First-principles data

[r2SCAN] V_O with 2 Al replacing 2 adjacent Hf near the a-HfO2/a-InGa3Zn2O8 interface, 0.2 Å into the amorphous HfO2 from interface 1 (remark: one site in one model; includes a wider rearrangement of the stack; a lower structure may be missing; a nearby site is lower; a lower state of another sort isn't counted; not checked against measurements): passivation reaction energy (negative if exothermic) exchanging atoms with fcc Al and hcp Hf (Fermi level at mid-gap of amorphous InGa3Zn2O8) = 6.78 eV